{"formula": "W2Mo2Ni", "sg": "P1", "case": "+1.5% biaxial strain in the (001) plane", "xc": "DFT (r2SCAN)", "mean atomic volume [Å3/atom]": 15.1}